{"formula": "orthorhombic Cu2HgS2Se2Si", "sg": "Fmm2, No. 42", "xc": "r²SCAN", "hole mass (harmonic mean over directions) [m_e]": 0.390}
{"formula": "hexagonal Ba3C3IrN3", "sg": "P63/m, No. 176", "case": "(0001) surface plane, 5.7 Å film", "xc": "r²SCAN", "ionization energy [eV]": 2.0}
{"formula": "trigonal Se7TaTeW3", "sg": "P3m1, No. 156", "xc": "HSE06+D3(BJ)", "remark": "doubtful: it includes the strain energy of another functional's geometry", "formation energy [eV per atom]": -0.6}
{"formula": "orthorhombic NbPdSi", "sg": "Pnma, No. 62", "case": "(010) surface plane, 9.4 Å film", "xc": "rMS-RPBEl", "remark": "doubtful: it includes the strain energy of another functional's geometry", "surface energy [J/m²]": 2.4}
{"formula": "orthorhombic CdHgPb2Sn4Te8", "sg": "Fmmm, No. 69", "xc": "LDA", "remark": "doubtful: it includes the strain energy of another functional's geometry", "formation energy [eV per atom]": -0.3}
{"formula": "Ba3Mn2WO9", "sg": "P-3m1", "case": "Mg substituting for Mn, 1 in 4", "xc": "HSE06", "calculated widest gap near the Fermi level [eV]": 0.623, "calculated gap between filled and empty levels [eV]": 0.623, "net spin moment of the cell [μB]": 11, "largest spin moment on one atom [μB]": 3.961}
{"formula": "tetragonal GaGeLaRh2", "sg": "I4mm, No. 107", "case": "V_La^{×}, 25-atom cell", "xc": "r²SCAN+SOC", "density of states within about 0.4 eV of the Fermi level [states/eV per atom]": 0.444}
{"formula": "MgZn3Se3Te", "sg": "P3m1", "case": "(11-20) surface, 8.2 Å film", "xc": "PBEsol", "surface energy [J/m²]": 0.3}
{"formula": "Nb2RhCo", "sg": "P4/mmm", "xc": "PET-OMat-S (machine-learned potential)", "remark": "without LO-TO splitting", "highest zone-center phonon [cm⁻¹]": 207}
{"formula": "monoclinic K2O5Ti2", "sg": "C2/m, No. 12", "case": "(010) surface plane, 5.7 Å film", "xc": "r²SCAN", "ionization energy [eV]": 5.7}
{"formula": "trigonal Cu2LaSi2Y", "sg": "P-3m1, No. 164", "case": "(11-20) surface plane, 4.1 Å film", "xc": "r²SCAN", "remark": "doubtful: the cells may differ in a second way, such as a distortion that only some of them made, so their differences needn't come from the stated change", "work function [eV]": 3.0}
{"formula": "orthorhombic CGe3Si6", "sg": "Imm2, No. 44", "case": "Si_Ge^{×} (site 1 of 3), 50-atom cell", "xc": "r²SCAN", "density of states within about 0.4 eV of the Fermi level [states/eV per atom]": 0.050}
{"formula": "monoclinic NNi2Ti6", "sg": "C2/m, No. 12", "case": "(100) surface plane, 5.0 Å film", "xc": "PBEsol", "surface energy [J/m²]": 2.5}
{"formula": "tetragonal N4ScZr4", "sg": "I4/m, No. 87", "case": "(001) surface plane, 4.5 Å film", "xc": "r²SCAN+SOC", "remark": "doubtful: it includes the strain energy of another functional's geometry", "surface energy [J/m²]": 1.6}
{"formula": "monoclinic N6ScY5", "sg": "C2/m, No. 12", "case": "(010) surface plane, 5.1 Å film", "xc": "PBEsol", "surface energy [J/m²]": 2.6}
{"formula": "hexagonal AsCaCu", "sg": "P63/mmc, No. 194", "case": "Ge_As, 1 in 8", "xc": "r²SCAN", "lattice constant a [Å]": 4.144, "lattice constant c [Å]": 8.051, "mean distance from the doped site to its 3 nearest neighbours [Å]": 2.375, "change in volume per atom [%]": 0.628}
{"formula": "Ti2TaMoAl8", "sg": "Pmm2", "case": "Zn substituting for Al (site 3 of 8), 1 in 16", "xc": "LDA", "density of states within about 0.4 eV of the Fermi level [states/eV per atom]": 0.527}
{"formula": "Ti5NiGa4", "sg": "P4/mmm", "case": "(110) surface, 3.9 Å film", "xc": "PBEsol", "surface energy [J/m²]": 1.7}
{"formula": "BaAuZn2Ga", "sg": "I4mm", "case": "Eu substituting for Ba, 1 in 5", "xc": "MACE-MPA-0 (machine-learned potential)", "substitution energy [eV]": -0.1}
{"formula": "tetragonal Si4Ti5", "sg": "P41212, No. 92", "case": "Sb_Si (site 2 of 2), 1 in 16", "xc": "MACE-MPA-0 (machine-learned potential)", "substitution energy [eV]": 1.1}
{"formula": "monoclinic CdMg3S3Se2Zn", "sg": "Cm, No. 8", "xc": "HSE06", "volume [Å³ per atom]": 24}
{"formula": "tetragonal CuMnPt12Ta2", "sg": "I4/mmm, No. 139", "xc": "r²SCAN", "volume [Å³ per atom]": 15}
{"formula": "α-cristobalite O2Si", "sg": "P41212, No. 92", "case": "Pb_Si, 1 in 8", "xc": "LDA", "remark": "doubtful: it includes the strain energy of another functional's geometry", "substitution energy [eV]": 7.7}
{"formula": "orthorhombic Co7Rh3", "sg": "Amm2, No. 38", "xc": "HSE06", "magnetic moment [μB per atom]": 1.6}
{"formula": "hexagonal Pt2Si3", "sg": "P63/mmc, No. 194", "case": "Au_Pt, 1 in 16", "xc": "r²SCAN+rVV10", "substitution energy [eV]": 1.9}
{"formula": "trigonal As3B4Ga2Sb3", "sg": "P3m1, No. 156", "case": "As_B^{×} (site 2 of 4), 36-atom cell", "xc": "r²SCANh", "largest spin moment on one atom [μB]": 0.000}
{"formula": "HgI2", "case": "V_Hg^{×} in a sheet, 24-atom cell", "xc": "HISS", "calculated widest gap near the Fermi level [eV]": 2.714, "calculated gap between filled and empty levels [eV]": 2.714}
{"formula": "orthorhombic In2N7Sc2Y3", "sg": "Imm2, No. 44", "case": "V_Y^{×} (site 3 of 3), 28-atom cell", "xc": "PBEsol+SOC", "net spin moment of the cell [μB]": 1.043, "largest spin moment on one atom [μB]": 0.148, "largest orbital moment on one atom, in size [μB]": 0.001}
{"formula": "orthorhombic Rb2S4Zn3", "sg": "Ibam, No. 72", "case": "Sb_S, 1 in 16", "xc": "LDA", "net spin moment of the cell [μB]": 1, "largest spin moment on one atom [μB]": 0.705}
{"formula": "Pt3Se4Te2", "case": "vanadium-for-platinum substitution (next to 3 Se and 3 Te) in a sheet, 1 in 9", "xc": "PBEsol", "remark": "doubtful", "electron affinity [eV]": 4.6}
{"formula": "tetragonal IS4Ti2Y", "sg": "P4/mmm, No. 123", "case": "(101) surface plane, 8.3 Å film", "xc": "PBEsol", "remark": "doubtful: the cells may differ in a second way, such as a distortion that only some of them made, so their differences needn't come from the stated change", "work function [eV]": 4.8}
{"formula": "monoclinic CoCu16Ru", "sg": "C2/m, No. 12", "xc": "HSE06", "remark": "doubtful", "volume [Å³ per atom]": 12}